First-principles data

SCAN predicts that ordered Na0.5Li1.5MnBr2Cl2 in No. 6 has a hole effective mass m_h* harmonically averaged over directions of 2.252 m0 and a largest atomic spin magnetic moment of 4.528 μB.

MACE-MPA-0 (machine-learned potential) predicts that Pt2AuZn6 in C2/m has an incompressibility of 113 GPa.

HSEsol predicts that the point defect O_C in YCoC in No. 131 (1 of 8 replaced) has an electronic density of states near the Fermi level (within about 0.4 eV) of 0.188 states/eV per atom, a near-E_F spin polarization of -1.14 % and a largest atomic spin magnetic moment of 1.883 μB.

DFT-PBEsol gives Sr3Cu4Al2 in No. 12 an incompressibility of 50 GPa.

DFT-r2SCAN predicts that the neutral point defect Mg_Ca in CaMgIn in No. 157 (27-atom supercell) has an average outward breathing displacement of the defect's nearest neighbours of -0.100 Å and a maximum host-atom displacement of 0.282 Å.

DFT-HSE06 gives a (11-20)-oriented Li2UN2 surface in No. 164 (3.4-Å-thick slab) an ionization potential of 2.42 eV.

DFT-r2SCAN predicts that the point defect Li_Cu in Pt2CuAl in No. 47 (1 of 8 replaced) has a ΔE_sub of -0.94 eV.

DFT-PBEsol gives a slab model of the (010) surface of GdSi (~8 Å thick, outermost Gd replaced by La) a magnetization M of 1.84 μB per atom.

r²SCAN+rVV10 predicts that the point defect Cd_W in huanzalaite (MgWO4) (1 of 4 replaced) has a net spin magnetisation per cell of 4 μB and a largest atomic spin magnetic moment of 0.938 μB.

vdW-DF2 predicts that the neutral point defect V_As (site 6 of 6) in InGa3Al2As6 in No. 1 (pure-element reservoirs, 24-atom supercell) (remark: doubtful: it includes the strain energy of another functional's geometry) has a defect formation enthalpy ΔH_f of 2.49 eV.

DFT-HSE06 gives ZrTi2Te6 in No. 162 a calculated E_gap of 0.00 eV.

HISS predicts that the neutral point defect V_Si in LuPd2Si2 in No. 139 (25-atom supercell) has an electronic density of states near the Fermi level (within about 0.4 eV) of 0.367 states/eV per atom.

DFT-PBEsol predicts that the neutral point defect Pd_Zn (14-fold site) in Pd4Zn2GaSn in No. 123 (pure-element reservoirs, 32-atom supercell) has a defect formation enthalpy ΔH_f of -0.40 eV.

DFT-r2SCAN predicts that a (100)-oriented YZnGa3 surface in No. 107 (8.3-Å-thick slab) has a γ_surf of 0.84 J m-2.

rev-vdW-DF2 gives the point defect In_Sc (14-fold site) in Sc3Se in No. 62 (1 of 24 replaced) an electronic density of states near the Fermi level (within about 0.4 eV) of 1.036 states/eV per atom.

DFT-PBEsol gives a (010)-oriented ordered Mg0.4Cd0.6S0.2Te0.8 surface in No. 8 (4.5-Å-thick slab) a γ_surf of 0.29 J m-2.